First-principles data

BaMoO₄ (space group #141) by DFT (r2SCAN) => shear modulus (Hill average) 12.80 GPa, Young's modulus (Hill average) 35.73 GPa, elastic constant C11 102.1 GPa, elastic constant C12 19.46 GPa, elastic constant C13 35.23 GPa
AsMg₂N₃ (space group #36) by PET-OMat-S (machine-learned potential) => shear modulus (Hill average) 71.97 GPa, Young's modulus (Hill average) 181.5 GPa, Poisson's ratio (Hill average) 0.261, longitudinal speed of sound in a polycrystal 7.758 km/s, transverse speed of sound in a polycrystal 4.412 km/s, elastic Debye temperature 631.0 K
Mn2Co2Ni5 (space group C2/m) by MACE-MPA-0 (machine-learned potential) => shear modulus (Hill average) 88.15 GPa, Young's modulus (Hill average) 223.8 GPa, Poisson's ratio (Hill average) 0.269, longitudinal speed of sound in a polycrystal 5.747 km/s, transverse speed of sound in a polycrystal 3.229 km/s, elastic Debye temperature 475.7 K
Co₂CrMn₅Mo₄ (space group #12) by PET-OMat-S (machine-learned potential) => shear modulus (Hill average) 106.0 GPa, Young's modulus (Hill average) 278.2 GPa, Poisson's ratio (Hill average) 0.312, longitudinal speed of sound in a polycrystal 6.460 km/s, transverse speed of sound in a polycrystal 3.374 km/s, elastic Debye temperature 486.7 K